Calculated properties

[r2SCAN+rVV10] metal-ferroelectric-metal stack of (001)-oriented P4mm BaTiO3 and Pt(001) electrodes at zero bias, 17 cation planes thick, ending in BaO, fcc Pt strained to fit the film, abrupt single-domain model, with Sr in place of all the outermost cations at its top interface, polarized toward the top interface, at the interface that the polarization points away from (remark: not checked against measurements): areal density of contacts from the film's O to the electrode's Pt = 6.4 per nm², shortest length of contacts from the film's O to the electrode's Pt = 2.11 Å, mean length of contacts from the film's O to the electrode's Pt = 2.11 Å, areal density of contacts from the film's Ba to the electrode's Pt = 31.8 per nm², shortest length of contacts from the film's Ba to the electrode's Pt = 2.88 Å, mean length of contacts from the film's Ba to the electrode's Pt = 3.54 Å